the reactant complex of the gas-phase protolysis Ir(hfac)(CO)2 + HCOOH → Ir(HCOO)(CO)2 + Hhfac (singlet; Hhfac: hexafluoroacetylacetone (enol), hfac: hexafluoroacetylacetonate) was studied in ωB97X-D3(BJ), where its S − S(separated reactants) at 298 K and 1 bar equals -166.4 J/(mol K) and its net charge of the first reactant fragment from Hirshfeld population analysis equals -0.15 e.

Within rev-vdW-DF2, the band of the bend of OH bonded to two Hf (the higher in wavenumber of 2 such; one mode per cell) at the reacting site before the step O-H* + AlMe3 → O-AlMe2* + CH4 on hydroxylated monoclinic HfO₂(-111) with terminal and bridging OH densities of 2.3 and 2.3 nm⁻² respectively (in-plane cell area of 1.3 nm²) (remark: not checked against measurements) is found to have a surface-normal component of the infrared intensity per cell of 0.2 km/mol.

Within RPBE on rescaled r²SCAN geometries, the Cu_Al-O_i pair in Al (space group Fm-3m) (108-site supercell, pair separation 4.43 Å, 1 common host neighbor, O coordinated by 4 Al) (remark: not checked against measurements; may not be converged with the k-mesh) is found to have a binding energy E_b (positive values indicate an attractive interaction) of 0.002 eV.

the gas-phase dissociative electron attachment e⁻ + BCl2(hfac) → BCl(hfac) + Cl⁻ (hfac: hexafluoroacetylacetonato) was studied in r²SCAN-D4//ωB97X-D3(BJ) (remark: not checked against measurements), where its thermochemical onset at 0 K equals -0.98 eV.

Ru₂Al₃ (space group I4/mmm) (Os₂Al₃-type, uniaxial tension along [110], other stress components relaxed) was studied in r2SCAN (remark: this method missed its lab check; in r2SCAN an instability sets in before the peak), where its ideal tensile strength (ITS, first local maximum in true stress) equals 34.4 GPa and its ideal strength to Young's modulus ratio equals 0.107.

Within PBEsol ΔSCF on r²SCAN+rVV10 geometries, a surface Ga atom (bonded to 3 O, and to Cl of the adsorbate; 0.2 Å below the adsorbate-free surface's top heavy atom) beside reacted AlMe2Cl (split into CH3AlCl (on Ga and O) and CH3 (on Ga)) on bare (010) face of beta-Ga₂O₃ (at a coverage of 0.73/nm²) (remark: its lab check passed, but had no case like this; the surface is metastable, as it has a lower form; its calibration, in a metal, may not carry over; other products may be lower) is found to have a Ga 2p3/2 binding energy (referenced to the vacuum level of the adsorbate-free surface, calibrated to one measured line) of 1123.06 eV.

Within r2SCAN, an O atom (bonded to 1 Ga and 3 Zn; 3.24 Å from the defect) at an O vacancy holding two H (charge 0; as two H on metals; the missing O was bonded to 2 Ga and 1 Zn; nearest metals Ga at 1.8 Å, Ga at 1.9 Å, Zn at 2.4 Å, Zn at 2.6 Å and Ga at 3.4 Å) in amorphous gallium zinc oxide with an atomic Ga:Zn ratio of 1:1 (remark: not checked against measurements; a learned potential made the glass; includes a lasting rearrangement of the glass; with the core hole its sign may differ) is found to have an O 1s binding energy shift in the initial-state approximation, relative to the O mean in the pristine film of 0.40 eV and a change in the atom's initial-state O 1s binding energy on introducing the defect of -0.02 eV.

B diffusion along the (10-13)[1-210] symmetric tilt grain boundary in hcp Ru was studied in PBEsol (remark: the same calculation in r2SCAN missed its lab check), where its relative energy of substitutional B, referenced to the most stable B state there equals 2.08 eV and its ΔE(B_i) relative to the most stable B state there equals 0.00 eV.

the P-4m2 phase of Si₃Ge with oxygen substituted for 6.25% of its germanium atoms (7.5×10²⁰ dopants per cm³) (ordered alloy, periodic array of neutral dopants, at the undoped r2SCAN lattice, a competing form, site symmetry -42m) was studied in r2SCAN (remark: not checked against measurements), where its ΔE with respect to the energetically preferred structure of site symmetry mm2 equals 1.11 eV, its mean O nearest-neighbour bond length equals 2.149 Å and its O displacement from the substitutional site equals 0.00 Å.

An O atom (bonded to 2 In and 2 Zn; 3.37 Å from the defect) at interstitial H (charge +1; as a hydroxyl; nearest metals Zn at 2.4 Å, Zn at 2.5 Å, Zn at 2.6 Å, Zn at 2.7 Å and In at 2.7 Å) in amorphous In-Zn oxide (In:Zn = 1:2) was studied in LAK on r²SCAN geometries (remark: such values missed their lab check; a learned potential made the glass; the sign means little, as η is near 1), where its electric quadrupole coupling constant C_Q of the O-17 nucleus equals -1.66 MHz.

Within r²SCAN+rVV10//rev-vdW-DF2, the elementary step Al(CH₃)F₂* → Al(CH₃)F* + F* at the Al/Ru-terminated (110) surface of RuAl (remark: the same calculation in rev-vdW-DF2 missed its lab check; the slab's lower magnetic state isn't used; the top lies below the separated reactants or products) is found to have an energy barrier for the surface reaction from the adsorbed initial state of 0.45 eV and a transition-state energy relative to the gas-phase reactant of -1.55 eV.

Within PBEsol, Fe (space group Im-3m) ((110)[001] shear loading, all other σ_ij = 0) (remark: past the first instability in PBEsol) is found to have a net magnetic moment of the 1-atom cell under a shear strain of 24.5% of 2.23 μB, a net magnetic moment of the 1-atom cell under a shear strain of 28% of 2.24 μB, a net magnetic moment of the 1-atom cell under a shear strain of 31.5% of 2.25 μB and a net magnetic moment of the 1-atom cell under a shear strain of 35% of 2.26 μB.

The reaction As-Se + H2 → As-H + H-Se of one molecule with one As-Se bond in As₂Se₃ (amorphous) (one bond chosen as representative, 2.45 Å long, coordination 3 Se at the attacked As and 2 As at the leaving Se, angle at that Se 85°) was studied in transition-state theory on r²SCAN+rVV10 (remark: not checked against measurements; a learned potential made the glass; may be several orders of magnitude too high; no tunnelling or back reaction), where its intrinsic rate constant at 25 °C with the molecule in place at the bond (log10 of the value in s⁻¹) equals -3.8 and its log10 of the rate in s⁻¹, normalized per bond, at the equilibrium gas loading for 1 bar and 25 °C equals -19.6.

Within G0W0@ωB97X-D3(BJ)//ωB97X-D3(BJ), gaseous NbI (name: niobium monoiodide) (remark: not checked against measurements) is found to have an ionisation energy of occupied level 7, counted from the highest, degenerate levels grouped of 10.2 eV, an ionisation energy of occupied level 8, counted from the highest, degenerate levels grouped of 10.5 eV, an ionisation energy of occupied level 9, counted from the highest, degenerate levels grouped of 20.0 eV, an ionisation energy of occupied level 10, counted from the highest, degenerate levels grouped of 37.6 eV and an ionisation energy of occupied level 11, counted from the highest, degenerate levels grouped of 38.8 eV.

Within PBEsol ΔSCF on r²SCAN+rVV10 geometries, an O atom (in CO; bonded to C) of reacted Mo(CO)6 (split into C5MoO5 (on Pt) and CO (on Pt)) on pristine Pt(111) (at a coverage of 0.94/nm²) (remark: its lab check passed, but had no case like this; other products may be lower) is found to have a BE(O 1s) relative to the Fermi edge with single-line experimental calibration of 532.56 eV.

Within LAK on r²SCAN geometries, an O atom (bonded to 1 In and 2 Ga; 3.52 Å from the defect) at an O vacancy (charge +2; the missing O was bonded to 1 In and 2 Ga; nearest metals Ga at 2.1 Å, In at 2.3 Å, Ga at 2.4 Å, Ga at 3.0 Å and In at 3.5 Å) in amorphous In-Ga oxide (In:Ga = 1:1) (remark: such values missed their lab check; a learned potential made the glass) is found to have an electric quadrupole coupling constant C_Q of the O-17 nucleus of 6.66 MHz.

V_O near the Al₂SiO₅/GaN(0001) interface (0.8 Å from the Ga-face GaN (0001) interface (interface 1) into the amorphous Al₂SiO₅) was studied in HISS (remark: one site in one model; shallow levels aren't counted; a lower structure may be missing), where its thermodynamically stable charge state for E_F at the GaN valence band maximum equals 2 e and its equilibrium charge state with E_F at the conduction band edge of GaN equals 0.00 e.

Within r2SCAN, an In atom (bonded to 6 O; to 7 O without the defect; 2.39 Å from the defect) at an O vacancy (charge +2; the missing O was bonded to 2 In and 1 Ga; nearest metals Ga at 2.1 Å, In at 2.4 Å, In at 2.4 Å, Zn at 2.9 Å and In at 3.5 Å) in amorphous indium gallium zinc oxide with an atomic ratio of In:Ga:Zn = 10:1:1 (remark: such values missed their lab check, which had only other elements; a learned potential made the glass; the sign means little, as η is near 1) is found to have a C_Q(¹¹⁵In) of -207 MHz and a η (EFG) of 0.93.

Within LDA, Ruddlesden-Popper Sr₅Ti₄O₁₃ with 1 La_Sr + 1 Al_Ti in a supercell of 2 formula units (lowest-energy configuration located, stress-free cell, space-group symmetry C2, ideal RP axes chosen with a ≤ b) (remark: not checked against measurements; its symmetry isn't settled) is found to have an a-axis lattice constant of 3.832 Å, a unit-cell dimension b of 3.833 Å, a cell parameter along the c axis of 35.460 Å, a formula-unit volume of 260.40 Å³ and an average bond angle at the anions bridging octahedra of 174.4 °.

Within r2SCAN, an O atom (bonded to 1 In and 2 Zn; to 1 In and 3 Zn without the defect; 2.04 Å from the defect) at an O vacancy (charge +2; the missing O was bonded to 2 In and 2 Zn; nearest metals Zn at 2.1 Å, In at 2.3 Å, In at 2.3 Å, Zn at 2.4 Å and Zn at 3.5 Å) in amorphous indium gallium zinc oxide with an atomic ratio of In:Ga:Zn = 2:1:3 (remark: not checked against measurements; a learned potential made the glass; without the cell's charged background, about 0.2 eV higher per unit of positive charge; with the core hole its sign may differ) is found to have an O 1s binding energy shift in the initial-state approximation, relative to the O mean in the pristine film of -0.35 eV and a change in the atom's initial-state O 1s binding energy on introducing the defect of 0.06 eV.

Within r²SCAN+rVV10, cation-codoped polar orthorhombic HfO₂ containing Mg (6.25% of cation sites) and Ta (12.5% of cation sites) (stress-free, one SQS (Hf₂₆Ta₄Mg₂O₆₄), homogeneous switching, polar layers become spacers and spacers become polar) (remark: this method missed its lab check; real films switch at far lower fields) is found to have an intrinsic E_c from the steepest slope of the path (forward) of 11.2 MV/cm and a backward intrinsic coercive field (maximum-slope estimate from the switching path) of 13.6 MV/cm.

Within r2SCAN, Si on La's site next to a vacancy of O in hexagonal La2O3 (space group P-3m1) (charge +3, on the O site with 6 La at 2.73 Å and the O site with 4 La at 2.37 to 2.45 Å) is found to have a Q_La (Bader, single atom at r = 3.5 Å from the defect centre) of 2.10 e, a Q_La (Bader, single atom at r = 3.6 Å from the defect centre) of 2.08 e, a Q_O (Bader, single atom at r = 3.8 Å from the defect centre) of -1.37 e, a Q_La (Bader, single atom at r = 3.9 Å from the defect centre) of 2.10 e, a Q_O (Bader, single atom at r = 4.3 Å from the defect centre) of -1.37 e and a Q_O (Bader, single atom at r = 4.5 Å from the defect centre) of -1.55 e.

A Zn atom (bonded to 4 O; 3.93 Å from the defect) at interstitial H (charge -1; as H on metal; nearest metals Zn at 1.7 Å, Zn at 1.7 Å, Zn at 2.9 Å, Zn at 3.1 Å and Zn at 3.2 Å) in amorphous indium zinc oxide with an atomic In:Zn ratio of 1:5 was studied in r2SCAN (remark: not checked against measurements; a learned potential made the glass; usually not the lowest form at this charge; without the cell's charged background, about 0.2 eV higher per unit of positive charge; with the core hole its sign may differ), where its Zn 1s binding energy shift in the initial-state approximation, relative to the Zn mean in the pristine film equals -0.33 eV and its change in the atom's initial-state Zn 1s binding energy on introducing the defect equals -0.05 eV.

Within r2SCAN, an As vacancy near the interface of pseudomorphic Al0.25Ga0.75As on GaAs(001) (9.2 Å into the GaAs from interface 1, at a site bonded to 4 Ga) (remark: one site in one model; the defect moves or rebonds away from this site; not converged with the cell's size; the same calculation in HSE06 missed its lab check) is found to have a (-1/-3) charge transition level above the VBM of GaAs of 0.62 eV.